First-principles data

[r2SCAN] MgHfAu4 (C2/m): N(E_F) including spin-orbit coupling = 0.30 per eV per atom
[r2SCAN] TaPd9Sb2 (P4/mmm): N(E_F) including spin-orbit coupling = 0.65 per eV per atom
[r2SCAN] Sr2Rh4BiAs3 (P-4m2): N(E_F) including spin-orbit coupling = 0.55 per eV per atom
[r2SCAN] SrRh6Sn3As (P-6m2): N(E_F) including spin-orbit coupling = 0.40 per eV per atom
[r2SCAN+U] Ca3Mn2Ir2O12 (P1): N(E_F) including spin-orbit coupling = 0.21 per eV per atom
[r2SCAN] Ca2LaIr9 (R-3m): N(E_F) including spin-orbit coupling = 0.99 per eV per atom, cohesive energy with SOC = 5.90 eV atom⁻¹
[r2SCAN] La8Ga2Sn (C2/m): N(E_F) including spin-orbit coupling = 0.84 per eV per atom
[r2SCAN] BaAg2Au3 (Cmcm): N(E_F) including spin-orbit coupling = 0.35 per eV per atom
[r2SCAN] YMg2Au4Zn (R-3m): N(E_F) including spin-orbit coupling = 0.42 per eV per atom
[r2SCAN] Pd8Au2Ge (C2/m): N(E_F) including spin-orbit coupling = 0.63 per eV per atom
[r2SCAN] Ti2NiPtCu2Al2 (P-4m2): N(E_F) including spin-orbit coupling = 0.41 per eV per atom, cohesive energy with SOC = 4.88 eV atom⁻¹
[r2SCAN] SrMgAu4Zn2 (R-3m): N(E_F) including spin-orbit coupling = 0.34 per eV per atom